crystal	symmetry	method	result
monoclinic Y2Ni2Zn	C2/c	r²SCAN	shear modulus G 29.7 GPa; Young's modulus 80.2 GPa; Poisson's ratio 0.35; D_calc 6.52 g cm⁻³; K 89.7 GPa; universal anisotropic index 0.32
LiCaPaS4	Imma	r²SCAN+rVV10	shortest Li–S distance 2.49 Å; shortest Pa–S distance 2.58 Å; shortest Ca–S distance 2.79 Å
BaZr2Bi2	I4/mmm	r²SCAN+rVV10	volume scaling exponent of the magnetic moment 2.48; K 49.4 GPa
TlCo2SbCl8	C2/m	HSE06	computed smallest valence-to-conduction band separation at the same k-point 3.63 eV; computed SOC-corrected band gap 3.57 eV
tetragonal HfGeS	P4/nmm	HSE06	computed SOC-corrected band gap 0.00 eV
tetragonal Fe2Ni9Zn	P4/mmm	r²SCAN	intraband plasma frequency 5.61 eV; r.m.s. Fermi speed 5.33 ×10⁵ m/s; interconnect figure of merit ρλ 10.4 ×10⁻¹⁶ Ω m²; ωp,min 5.54 eV; highest plasma frequency ωp in any direction 5.65 eV; product of resistivity and electron mean free path along the most favourable axis 10.0 ×10⁻¹⁶ Ω m²
tetragonal Zr2FeIr9	P4/mmm	r²SCAN	shear modulus G 158 GPa; Young's modulus 401 GPa; Poisson's ratio 0.27; D_calc 18.2 g cm⁻³; K 295 GPa; universal anisotropic index 0.53
triclinic C32H36N2	P-1	r²SCAN+rVV10	VB1–VB2 splitting 0.49 eV
NaLiReF6	P-31c	r²SCAN	basal-plane hole effective mass 39 mₑ
triclinic SrTi4O8	P-1	r²SCAN+U	largest spin magnetic moment in an atom-centered sphere 0.64 μ_B; total energy of the lowest non-AM ordering minus that of the lowest AM ordering -13 meV per magnetic atom
monoclinic copper(II) niobate	P2_1/c	r²SCAN	conduction-band effective mass 10.00 mₑ
orthorhombic Li3AsSe4	Pmn2_1	r²SCAN	a-axis hole mass mh,a 1.4 mₑ; effective mass of holes in the b direction 1.6 mₑ; hole effective mass along [001] 2.2 mₑ